Simulation summary

According to r2SCAN meta-GGA, Sc4Te3 (scandium telluride) (space group I-43d) has a crystallographic density Dx of 5.78 g/cm^3, an energy above the lowest-energy combination of other phases of 92 meV per atom, a cohesive energy (E_coh) of 4.34 eV per atom and a DOS at EF of 0.32 per eV per atom. At the r2SCAN+rVV10 level, Zn3MnS4 (zinc manganese sulfide) (space group I-42m) shows a crystallographic density Dx of 3.96 g/cm^3, an energy above the lowest-energy combination of other phases of 16 meV per atom and a cohesive energy (E_coh) of 3.59 eV per atom. At the r2SCAN+rVV10 level, MgPd2Pt5 (space group I4/mmm) shows a crystallographic density Dx of 16.87 g/cm^3, an energy above the lowest-energy combination of other phases of -11 meV per atom, a cohesive energy (E_coh) of 5.50 eV per atom and a DOS at EF of 0.83 per eV per atom. According to r2SCAN meta-GGA, Mg2MnF6 (magnesium manganese fluoride) (space group P42/mnm) has a crystallographic density Dx of 3.47 g/cm^3, an energy above the lowest-energy combination of other phases of 8 meV per atom and a cohesive energy (E_coh) of 4.84 eV per atom. According to r2SCAN+rVV10, CdVO3Cl (space group Pnma) has a crystallographic density Dx of 4.25 g/cm^3, an energy above the lowest-energy combination of other phases of 15 meV per atom and a cohesive energy (E_coh) of 4.79 eV per atom. At the r2SCAN meta-GGA level, the Li-Ca-Zn compound Li8CaZn4 (space group I4/mmm) shows a crystallographic density Dx of 2.55 g/cm^3, an energy above the lowest-energy combination of other phases of 6 meV per atom, a cohesive energy (E_coh) of 1.72 eV per atom and a DOS at EF of 0.39 per eV per atom. According to optB86b-vdW, half-Heusler ZrPtSn has a crystallographic density Dx of 10.40 g/cm^3 and an energy above the lowest-energy combination of other phases of -177 meV per atom. According to r2SCAN+U, Sr6LaMn(BO3)6 (space group P-1) has a crystallographic density Dx of 4.37 g/cm^3 and an energy above the lowest-energy combination of other phases of 5 meV per atom. According to r2SCAN+rVV10, Cs2Ag2F5 (cesium silver fluoride) (space group Imma) has a crystallographic density Dx of 5.61 g/cm^3, an energy above the lowest-energy combination of other phases of 43 meV per atom, a cohesive energy (E_coh) of 3.44 eV per atom and a DOS at EF of 0.31 per eV per atom. According to r2SCAN meta-GGA, the Mn-Pd compound MnPd7 (space group Fm-3m) has a crystallographic density Dx of 11.13 g/cm^3, an energy above the lowest-energy combination of other phases of -1 meV per atom, a cohesive energy (E_coh) of 4.19 eV per atom and a DOS at EF of 1.10 per eV per atom. According to r2SCAN meta-GGA, the Ca-Rh-Bi compound Ca3Rh2Bi3 (space group Cmcm) has a crystallographic density Dx of 7.75 g/cm^3, an energy above the lowest-energy combination of other phases of 35 meV per atom, a cohesive energy (E_coh) of 3.71 eV per atom and a DOS at EF of 0.47 per eV per atom. At the HSE06 hybrid DFT level, PrAg3Se3 (praseodymium silver selenide) (space group P-31m) shows a crystallographic density Dx of 6.64 g/cm^3 and an energy above the lowest-energy combination of other phases of -3 meV per atom. At the r2SCAN+rVV10 level, PbCu2O2 (lead copper oxide) (space group C2/c) shows a crystallographic density Dx of 8.31 g/cm^3, an energy above the lowest-energy combination of other phases of 20 meV per atom and a cohesive energy (E_coh) of 4.22 eV per atom. At the r2SCAN meta-GGA level, Cu4BiP10 (copper bismuth phosphide) (space group R3m) shows a crystallographic density Dx of 4.66 g/cm^3, an energy above the lowest-energy combination of other phases of 23 meV per atom, a cohesive energy (E_coh) of 3.58 eV per atom and a DOS at EF of 0.20 per eV per atom. At the r2SCAN meta-GGA level, CaZnO2 (calcium zinc oxide) (space group Pnma) shows a crystallographic density Dx of 4.80 g/cm^3, an energy above the lowest-energy combination of other phases of 34 meV per atom and a cohesive energy (E_coh) of 4.70 eV per atom. At the r2SCAN meta-GGA level, Ti3CN2 (space group C2/m) shows a crystallographic density Dx of 5.25 g/cm^3, an energy above the lowest-energy combination of other phases of -1 meV per atom, a cohesive energy (E_coh) of 6.86 eV per atom and a DOS at EF of 0.33 per eV per atom. At the r2SCAN meta-GGA level, CuAl3As2Se2 (space group P-4m2) shows a crystallographic density Dx of 4.22 g/cm^3, an energy above the lowest-energy combination of other phases of 10 meV per atom and a cohesive energy (E_coh) of 3.86 eV per atom. At the r2SCAN meta-GGA level, TmMnGe (thulium manganese germanide) (space group Pnma) shows a crystallographic density Dx of 8.57 g/cm^3, an energy above the lowest-energy combination of other phases of -17 meV per atom and a DOS at EF of 0.56 per eV per atom. According to r2SCAN meta-GGA, the V-Fe compound V6Fe7 (space group R-3m) has a crystallographic density Dx of 7.22 g/cm^3, an energy above the lowest-energy combination of other phases of 126 meV per atom, a cohesive energy (E_coh) of 4.66 eV per atom and a DOS at EF of 0.86 per eV per atom. According to r2SCAN+rVV10, MgB2O4 (space group Pbcn) has a crystallographic density Dx of 2.74 g/cm^3, an energy above the lowest-energy combination of other phases of 64 meV per atom and a cohesive energy (E_coh) of 6.39 eV per atom. At the r2SCAN+rVV10 level, NiGeSb (space group Pbca) shows a crystallographic density Dx of 7.94 g/cm^3, an energy above the lowest-energy combination of other phases of 36 meV per atom, a cohesive energy (E_coh) of 4.08 eV per atom and a DOS at EF of 0.18 per eV per atom. According to r2SCAN+rVV10, Mg3HgTe4 (magnesium mercury telluride) (space group P-43m) has a crystallographic density Dx of 4.83 g/cm^3, an energy above the lowest-energy combination of other phases of 10 meV per atom and a cohesive energy (E_coh) of 2.83 eV per atom. According to r2SCAN meta-GGA, ZrNb2O6 (zirconium niobium oxide) (space group P42/mnm) has a crystallographic density Dx of 5.64 g/cm^3 and a cohesive energy (E_coh) of 6.98 eV per atom. At the r2SCAN+rVV10 level, MgIn2S4 (space group Imma) shows a crystallographic density Dx of 4.12 g/cm^3, an energy above the lowest-energy combination of other phases of -7 meV per atom and a cohesive energy (E_coh) of 3.83 eV per atom. In experiments on MgIn2S4 (spinel, Fd-3m), the density is 4.132 g/cm³ (X-ray density).